Simulation summary

Bi₂S₂Se [#58] / LDA (remark: doubtful: it includes the strain energy of another functional's geometry) / E_form: -0.35 eV/atom
Ir₅Au [#65], (100) in-plane biaxial strain of +2% / r2SCAN / average DOS within approximately ±0.2 eV of the Fermi level: 1.304 states/eV per atom / E_strained − E_unstrained: 17.38 meV per atom / mean in-plane stress (negative in compression): 9.034 GPa
XeC₂O₄F₂ [#12] / rVV10 / incompressibility: 12 GPa
MgSnSSe [P63mc] / r2SCAN+rVV10 / threshold energy for strong absorption (10 per micrometer): 2.462 eV / reflectivity R(λ = 589 nm): 28.65 % / n at 589 nm: 3.296 / extinction coefficient k at 589 nm: 0.152 / n at 193 nm: 1.883 / extinction coefficient k at 193 nm: 1.664
NaNCO [#160], (0001) in-plane biaxial strain of +1.2% / PBEsol / strain perpendicular to the (0001) plane: -0.530 %
ordered Cu₂Cd₀.₅Hg₀.₅SnTe₄ [#38], under 4 GPa pressure / r2SCAN / volume per atom: 28.2 Å3/atom
C₄HN₅ [#14], (010) in-plane biaxial strain of +0.8% / HSE06+D3(BJ) / calculated direct band gap: 5.199 eV
Sr₂RuAlO₆ [#225], (001) in-plane biaxial strain of +2% / BEEF-vdW (remark: not the ground state) / volume per atom: 12.2 Å3/atom
NbMn₂Ga [#225], spin polarization neglected / PBEsol / volume per atom: 12.8 Å3/atom
SrCa2Tl4O9 [R32] / MACE-MPA-0+D3(BJ) (machine-learned potential) (remark: without LO-TO splitting) / top zone-centre optical mode: 530 cm⁻¹
CrPt5P [P4/mmm], spins up-up-down / LDA / calculated bandgap: 0.00 eV
chalcopyrite magnesium silicon arsenide / PBEsol+D3(BJ) / threshold energy for strong absorption (10 per micrometer): 2.233 eV / reflectivity R(λ = 589 nm): 38.80 % / n at 589 nm: 4.295 / extinction coefficient k at 589 nm: 0.183 / n at 193 nm: 1.347 / extinction coefficient k at 193 nm: 2.558
VRh [#123], under 12 GPa pressure / HSE06 / average DOS within approximately ±0.2 eV of the Fermi level: 0.738 states/eV per atom / average v_F: 6.246 10⁵ m/s
Ti8W [I4/mmm] / r2SCAN / average DOS within approximately ±0.2 eV of the Fermi level: 1.894 states/eV per atom
CsCl-type ruthenium aluminide, ε_biax = +1.6% in the (110) plane, all other strains zero / LAK / average DOS within approximately ±0.2 eV of the Fermi level: 0.801 states/eV per atom / average v_F: 5.525 10⁵ m/s / E_strained − E_unstrained: 7.466 meV per atom / mean in-plane stress (negative in compression): 7.053 GPa
Co₂SbAsO₆ [#63] / r2SCAN / net spin moment: 0.00 μ_B/atom